When Ta7Pt6 [R-3m] is calculated with PBEsol, the theoretical VBM–CBM gap is 0.00 eV. We ran HSE06+D3 on monoclinic AuCl3 [P21/c] and found that its theoretical VBM–CBM gap is 2.60 eV. We ran HSE06+D3(BJ) on C12H4Cl4S4 [P21/c] (at 2 GPa) and found that its theoretical VBM–CBM gap is 3.23 eV. When tetragonal AuGaCl4 [I-4] is calculated with evGW0@r2SCAN, the theoretical VBM–CBM gap is 4.53 eV. When Ti2Ta5 [R-3m] (on the lattice of Ti2Mo5) is calculated with r²SCAN, the theoretical VBM–CBM gap is 0.00 eV. When MAX-phase Zr2InN (under biaxial strain of -0.8% in the (0001) plane) is calculated with HISS, the theoretical VBM–CBM gap is 0.00 eV. When trigonal Pb5CdSe3Te3 [P3m1] is calculated with LAK, the theoretical VBM–CBM gap is 1.06 eV. When orthorhombic IrCu2Al4 [Cmmm] (under 1.5 GPa) is calculated with HSE06, the theoretical VBM–CBM gap is 0.00 eV. When C7H4Br2Se [P21/m] is calculated with r2SCAN+D3(BJ)-ATM, the theoretical VBM–CBM gap is 1.09 eV. When monoclinic C3H5AuClN [P21/m] (under 0.5 GPa) is calculated with HSE06+D3(BJ), the theoretical VBM–CBM gap is 4.54 eV. When rhombohedral NaLaZr2O6 [R3] (uniaxial ε_[1-100] = -2.25%, ε⊥ = 0) is calculated with HSE06, the theoretical VBM–CBM gap is 5.56 eV. We ran HSE06 on tetragonal Ti2Rh [I4/mmm] (ε_[001] = +1.5%, uniaxial) and found that its theoretical VBM–CBM gap is 0.00 eV. In the lab, unstrained Ti2Rh (phase not stated) shows a band gap of 0 eV (a metal, no gap).